DFT results

At the MEAM (force field) level, MnCo (P-6m2) (remark: without LO-TO splitting) shows a highest-frequency Γ mode without LO–TO splitting of 257 cm⁻¹.

At the SevenNet-l3i5 (machine-learned potential) level, Pb3HfZr2O9 (P3m1, #156) (remark: without LO-TO splitting) shows a highest-frequency Γ mode without LO–TO splitting of 751 cm⁻¹.

According to Stillinger-Weber (force field), Cd3ZnSe4 (P-43m, #215) (remark: without LO-TO splitting) has a highest-frequency Γ mode without LO–TO splitting of 297 cm⁻¹.

At the PET-OMat-S (machine-learned potential) level, TaNb3P4 (C2, #5) (+3% biaxial strain in the (001) plane, other dimensions held) (remark: without LO-TO splitting) shows a highest-frequency Γ mode without LO–TO splitting of 357 cm⁻¹.

At the PET-OMat-S (machine-learned potential) level, CuPt-ordered Ga2PAs (R3m) (+1.5% biaxial strain in the (11-20) plane, other dimensions held) (remark: without LO-TO splitting) shows a highest-frequency Γ mode without LO–TO splitting of 323 cm⁻¹.

According to SevenNet-l3i5 (machine-learned potential), FeCoNi2B4 (Pm, #6) (remark: without LO-TO splitting) has a highest-frequency Γ mode without LO–TO splitting of 676 cm⁻¹.

According to DFT-PBEsol, TiSiC2 (R3m, #160) (+1.5% biaxial strain in the (0001) plane, other dimensions held) (remark: without LO-TO splitting) has a highest-frequency Γ mode without LO–TO splitting of 731 cm⁻¹.

At the PET-OMat-S (machine-learned potential) level, Co4NiSi10 (Immm, #71) (remark: without LO-TO splitting) shows a highest-frequency Γ mode without LO–TO splitting of 386 cm⁻¹.